DFT results

With r2SCAN, we obtain for a (101)-oriented Fe₂Ir₃Zn surface (P4/mmm) (7.8 Å thick film) a net spin moment of 1.15 Bohr magnetons per atom.
With r2SCAN+D3(BJ), we obtain for Al substituting for Ru in L12 NbRu3 (Pm-3m) (1 in 24) a density of electronic states g(E) within roughly 0.4 eV on either side of the Fermi level of 0.985 states/eV per atom.
Calculations on a (100)-oriented CuAl₈ surface (I4/mmm) (8.4 Å thick film) with HSE06 yield a theoretical VBM–CBM gap of 0.00 eV.
With PBEsol, we obtain for Cu substituting for Ni in Zr4FeNi (I422) (1 in 4) a density of electronic states g(E) within roughly 0.4 eV on either side of the Fermi level of 1.236 states/eV per atom.
With PET-OMat-S (machine-learned potential), we obtain for the Fe_Sc (q = 0) defect in ScTaFe₄ (F4̄3m) (24-site supercell, all Δμ = 0 relative to the elemental phases) a ΔEf of 0.94 eV.
Calculations on a neutral Bi vacancy in La2AgBi (P4/mmm) (32-atom cell) with r2SCAN+SOC yield a density of electronic states g(E) within roughly 0.4 eV on either side of the Fermi level of 0.946 states/eV per atom.
Calculations on Bi substituting for Si (next to 3 C and 1 Ge) in SnSi3C2Ge2 (P3m1) (1 in 12) with PBEsol+D3 yield a density of electronic states g(E) within roughly 0.4 eV on either side of the Fermi level of 0.119 states/eV per atom.
Calculations on AgF₂ (I4/mcm) with r2SCAN-L (remark: doubtful: it includes the strain energy of another functional's geometry) yield a ΔHf of -1.28 eV/atom. In experiments on AgF2 (Pbca), the formation enthalpy is -364.9 kJ/mol (298 K).
With PBEsol, we obtain for a (100)-oriented TiTa surface (Cmmm) (9.3 Å thick film) a workfunction of 4.68 eV.
With r2SCAN, we obtain for the Va_V (q = 0) defect in Hf₂Nb₂VC₅ (R3̄m) (supercell size: 40 atoms) a density of electronic states g(E) within roughly 0.4 eV on either side of the Fermi level of 0.257 states/eV per atom.
With r2SCAN, we obtain for the (001) surface of ScFe4Si2 (P42/mnm) (9.3 Å film) a theoretical VBM–CBM gap of 0.00 eV.
With PET-OMat-S (machine-learned potential), we obtain for BaPdCuGa₂ (P4/nmm) a modulus of rigidity (Hill average) of 14.40 GPa, an isotropic Young's modulus in the Voigt–Reuss–Hill (VRH) scheme of 39.10 GPa, a stiffness matrix element C11 of 77.01 GPa, a stiffness matrix element C12 of 29.92 GPa, a stiffness matrix element C13 of 41.21 GPa and a stiffness matrix element C33 of 46.00 GPa.
Calculations on the (0001) surface of Co4Ni3 (P63/m) (7.9 Å film) with HSEsol yield a net spin moment of 1.50 Bohr magnetons per atom.
Calculations on the (10-10) surface of MnNiSe2 (P-3m1) (12.6 Å film) with r2SCAN+rVV10 yield a net spin moment of 1.64 Bohr magnetons per atom.
With PBEsol, we obtain for Ti₃PdNi₂ (P4/mmm) a stiffness matrix element C33 of 224.3 GPa, a stiffness matrix element C44 of 70.30 GPa, a Poisson's ratio (Voigt–Reuss–Hill average) of 0.394, an isotropic aggregate VP of 5.446 km s⁻¹, an isotropic aggregate VS of 2.276 km s⁻¹ and a θD^el of 320.7 K.
Calculations on Ag₃PtAlGa (Pm) with MS-B86bl (remark: doubtful: it includes the strain energy of another functional's geometry) yield a ΔHf of -0.28 eV/atom.